First-principles data

According to DFT (PBEsol), Ni$_5$CoPtMn [No. 123] has an elastic stiffness coefficient c$_{13}$ of 169.5 GPa, an elastic stiffness coefficient c$_{33}$ of 292.9 GPa, an elastic stiffness coefficient c$_{44}$ of 145.4 GPa, a maximum site-projected spin moment of 3.110 μ_B, a Hill-averaged Poisson ratio of 0.290 and a polycrystalline longitudinal elastic wave velocity v$_l$ of 5.640 km s⁻¹.

According to DFT (PBEsol), GaAgPdCa [No. 160] has an elastic stiffness coefficient c$_{13}$ of 31.95 GPa, an elastic stiffness coefficient c$_{33}$ of 52.58 GPa, an elastic stiffness coefficient c$_{44}$ of 21.20 GPa, a directionally averaged bare plasma frequency of 6.424 eV, a Drude plasma frequency for light polarized in the basal plane of 7.212 eV and a Drude plasma energy ħω_p along the c axis of 4.446 eV.

At the DFT (PBEsol) level, MoZn$_3$O$_6$ [No. 146] shows an elastic stiffness coefficient c$_{13}$ of 48.51 GPa, an elastic stiffness coefficient c$_{33}$ of 178.2 GPa, an elastic stiffness coefficient c$_{44}$ of 24.03 GPa, a Hill-averaged Poisson ratio of 0.360, a polycrystalline longitudinal elastic wave velocity v$_l$ of 5.018 km s⁻¹ and a v$_t$ (polycrystal) of 2.344 km s⁻¹.

According to GFN1-xTB (tight binding), Cu$_2$BeBr$_4$ [No. 121] has an elastic stiffness coefficient c$_{13}$ of 23.84 GPa, an elastic stiffness coefficient c$_{33}$ of 41.66 GPa, an elastic stiffness coefficient c$_{44}$ of 14.82 GPa, a Hill-averaged Poisson ratio of 0.324, a polycrystalline longitudinal elastic wave velocity v$_l$ of 3.037 km s⁻¹ and a v$_t$ (polycrystal) of 1.549 km s⁻¹.

At the DFT (PBEsol) level, AlGa$_2$Ta [No. 119] shows an elastic stiffness coefficient c$_{13}$ of 61.42 GPa, an elastic stiffness coefficient c$_{33}$ of 290.7 GPa, an elastic stiffness coefficient c$_{44}$ of 94.16 GPa, a directionally averaged bare plasma frequency of 2.212 eV, a Drude plasma frequency for light polarized in the basal plane of 2.303 eV and a Drude plasma energy ħω_p along the c axis of 2.019 eV.

According to DFT (PBEsol), YMgTlCl$_6$ [No. 149] has an elastic stiffness coefficient c$_{13}$ of 13.64 GPa, an elastic stiffness coefficient c$_{33}$ of 16.89 GPa, an elastic stiffness coefficient c$_{44}$ of 8.18 GPa, a Hill-averaged Poisson ratio of 0.324, a polycrystalline longitudinal elastic wave velocity v$_l$ of 2.950 km s⁻¹ and a v$_t$ (polycrystal) of 1.506 km s⁻¹.

According to DFT (PBEsol), CuLaMgP$_2$ [No. 156] has an elastic stiffness coefficient c$_{13}$ of 54.12 GPa, an elastic stiffness coefficient c$_{33}$ of 131.5 GPa, an elastic stiffness coefficient c$_{44}$ of 41.36 GPa, a Hill-averaged Poisson ratio of 0.269, a polycrystalline longitudinal elastic wave velocity v$_l$ of 5.463 km s⁻¹ and a v$_t$ (polycrystal) of 3.072 km s⁻¹.

According to r2SCAN meta-GGA, Mn$_3$Ti$_2$La [No. 123] (remark: doubtful) has an elastic stiffness coefficient c$_{13}$ of 43.72 GPa, an elastic stiffness coefficient c$_{33}$ of 112.1 GPa, an elastic stiffness coefficient c$_{44}$ of 34.29 GPa, a maximum site-projected spin moment of 3.845 μ_B, a Hill-averaged Poisson ratio of 0.239 and a polycrystalline longitudinal elastic wave velocity v$_l$ of 4.151 km s⁻¹.